DFT results

## gaseous Ga(C5Me5)Me2, name: dimethyl(pentamethylcyclopentadienyl)gallium
ωB97X-D3(BJ) results
shortest distance from the central gallium atom to a ligand carbon atom: 1.966 Å
max. central atom-ligand distance d(Ga-C): 3.033 Å
carbon–gallium–carbon angle: 123 deg
smallest C-Ga-C5Me5 angle: 97 degrees
largest C-Ga-C5Me5 angle: 140 degrees

## gas-phase ligand-exchange reaction MoO₂I₂ + Si₂H₆ → MoH(O)₂I + SiH₃SiH₂I
PW6B95-D3(BJ)//ωB97X-D3(BJ) results
remark: not checked against measurements
heat of reaction ΔH at 298 K: 58.1 kJ mol⁻¹

## clean Ru(0001) vs. amorphous SiO₂ with 4.1 OH/nm², initial uptake of bis(cyclopentadienyl)ruthenium after the inhibitor 3-hexyne (100 Pa; a layer with a one-molecule gap in each cell wherever it stays), p_precursor = 10 Pa
transition-state theory on optB88-vdW//r²SCAN+rVV10 (no better than guessing on published processes) results
remark: r2SCAN+rVV10 missed its lab check on sticking probabilities; first steps on ideal surfaces, not a film's selectivity; one patch of a glass that a learned potential made; the slab has a lower form; this approach missed its lab check on selectivity; uptake on Ru(0001) is rough
log10 of the uptake selectivity for Ru(0001) over SiO₂ (ratio of rates) at 150 °C: 1.8
log10 of the uptake selectivity for Ru(0001) over SiO₂ (ratio of rates) at 250 °C: 0.6
log10 of the uptake selectivity for Ru(0001) over SiO₂ (ratio of rates) at 350 °C: -0.3

## a free-standing (110) film of 9 cation layers cut from rock salt (Fm-3m) MgO, bare
r²SCAN+rVV10 results
remark: not checked against measurements; the k-mesh can miss a band edge
χ (bulk CBM, two-surface average): 0.05 eV

## Si(100)-(2×1):H with one H per dimer atom, reaction Si-H* + SiH3Cl → Si-Cl* + SiH4, cell footprint 1.18 nm², gas pressure set to 10 Pa
transition-state theory on ωB97M-V//r²SCAN+rVV10 results
remark: r2SCAN+rVV10 missed its lab check on sticking probabilities
Arrhenius activation energy for reaction from the adsorbed state (250 °C): 1.83 eV
log k (base 10, k in s⁻¹) for the surface reaction from the adsorbed state at 250 °C: -4.8
log10(k_−1/s⁻¹) for the reverse step at 250 °C: -5.3
log10 of the probability of reaction per gas-surface collision at 250 °C: -17.9

## Ti(cyclo[CCHCHCHCHCH])(C6H6) adsorbed on Si-terminated C54-TiSi2(111)
rev-vdW-DF2 results
Bader net charge Q_ads: 0.08 e
Δφ on adsorption at 1.82 nm² per adsorbate: -0.89 eV
highest harmonic vibrational frequency of the adsorbate: 3120 cm^-1

## decomposition step of surface-bound cyclic C(CH₂CH₃)(SiH₃)CHCHCHCH to cyclic C(CH₂CH₃)(SiH₂)CHCHCHCH plus adsorbed H on Ni/Si-terminated NiSi(111)
harmonic transition-state theory on optB88-vdW//rev-vdW-DF2 results
remark: the same calculation in rev-vdW-DF2 missed its lab check on barriers; no saddle, as the path falls straight to the products
log10 of the forward rate coefficient in s⁻¹ at 200 °C: 10.3
log10 of the forward rate coefficient in s⁻¹ at 300 °C: 10.7
log10 of the forward rate coefficient in s⁻¹ at 400 °C: 11.0
log10 of the reverse rate coefficient in s⁻¹ per surface site at 300 °C, for unit coverages of the reacting species: 4.2
log10 γ at 300 °C, γ = reaction probability per gas-surface collision: 0.0

## molybdenum thermal ALD on the Mo(110) surface by alternating Mo(CO)₆ and HCOOH pulses, doses: 10 Pa for 2 s then 100 Pa for 10 s, with 5 s purges
a mean-field microkinetic model on RPBE//rev-vdW-DF2 (worse than guessing on published processes) results
remark: this model missed its lab check; the model has no sink for the precursor's carbon, so any that stays limits growth; saturation is unsure, as dense layers rebuild the surface; unlimited, CVD-like growth from an endless supply of gas, with solid Mo2C favoured
net GPC (Mo, 200 °C): 110000 atoms/nm²
net GPC (Mo, 300 °C): 140000 atoms/nm²
net GPC (Mo, 400 °C): 79000 atoms/nm²

## single gas-phase pair of neutral He and Zr atoms, lowest state found, E(AB) − E(A) − E(B)
scalar-relativistic r²SCAN results
remark: not checked against measurements
interatomic potential at 0.07 Å: 9537.2 eV
interatomic potential at 0.1 Å: 5579.9 eV
interatomic potential at 0.125 Å: 3870.4 eV
interatomic potential at 0.15 Å: 2805.6 eV
interatomic potential at 0.2 Å: 1626.7 eV
interatomic potential at 0.25 Å: 1047.3 eV

## amorphous Al₂O₃ film on amorphous InGaZnO₄, O atom (bonded to 1 C at 1.39 Å, 1 Al at 1.99 Å and 1 Ga at 2.18 Å; bonded to the added C; 0.2 Å into the amorphous InGaZnO4 from the interface) at C on O's site with added H (charge +3; 0.3 Å into the amorphous InGaZnO4 from the interface) in a stack
r²SCAN ΔSCF on HSE06 geometries results
remark: atoms' shifts narrowly missed their lab check; one small model of the interface; includes a wider rearrangement of the stack; atoms move off their sites; a lower structure may be missing
ΔBE (O 1s, same atom, with defect minus without): 1.37 eV

## pristine Ru(0001), reaction RuO4 → RuO3* + O* at a full inhibitor layer of trimethylamine (bound by NMe3 → C3H8N* + ½ H2; 3.2 per nm²), less one molecule per cell,, cell footprint 1.57 nm², gas pressure set to 10 Pa
transition-state theory on rev-vdW-DF2//r²SCAN+rVV10 results
remark: not checked against measurements; an unconfirmed saddle; its electronic state is in doubt; with estimated vibrations
log₁₀ of the net reaction rate per surface site (s⁻¹) at 150 °C, side reactions ignored: 4.3
log₁₀ of the net reaction rate per surface site (s⁻¹) at 250 °C, side reactions ignored: 4.2
log₁₀ of the net reaction rate per surface site (s⁻¹) at 350 °C, side reactions ignored: 4.1

## Si at the Σ5 (310)[001] symmetric tilt grain boundary in fcc Cu, one solute atom per 0.81 nm²
RPBE results
remark: only its sign in r2SCAN was checked against measurements
Rice-Wang change in cleavage work per impurity atom (negative when embrittling), impurity left in place on cleavage: 0.11 eV

## H-elimination step cyclo[CCHCHCHCHCH]* → cyclo[CCCHCHCHCH]* + H* on an Rh(211) slab
rev-vdW-DF2 results
remark: this method missed its lab check
forward barrier Ea,fwd, referenced to the adsorbed reactant: 0.75 eV

## a-SiCN:H with 39 at.% H (modeled as Si₃₆N₂₂C₂₈H₅₄), reaction Si-N + HCl → Si-Cl + H-N of one molecule with one Si-N bond, at one 1.79 Å bond picked for a low product and as typical, with the attacked Si bonded to 4 N, and the leaving N to 3 Si at angles of 112° and 127° to the bond
r²SCAN+rVV10 results
remark: not checked against measurements; the glass is a bond-switching model
pre-reactive complex energy relative to the separated reactants (free molecule and empty glass): -0.37 eV

## gas-phase reaction SiF3(OAc) → SiF3 + OAc
a collision-limit estimate on PBE0-D3(BJ) results
remark: not checked against measurements
upper-limit estimate of log10(k∞ / s⁻¹) at T = 200 °C: -34.7
upper-limit estimate of log10(k∞ / s⁻¹) at T = 300 °C: -25.2
upper-limit estimate of log10(k∞ / s⁻¹) at T = 400 °C: -18.6

## AlF₃ in the amorphous phase, ligand transfer F* + AlCl(CH3)2 → Cl* + AlF(CH3)2, which hands Cl to a top Al atom (originally bonded to 5 F), 1.39 nm² surface cell
r²SCAN+rVV10 results
remark: one site of one small amorphous model
zero-point energy correction to the activation barrier, relative to the adsorbed state: -0.02 eV
zero-point energy correction to the transition-state energy, relative to the separated reactants: 0.03 eV
zero-point energy correction to the pre-reaction adsorption energy: 0.05 eV
zero-point contribution to the reaction energy with reactants and products both at infinite separation: -0.01 eV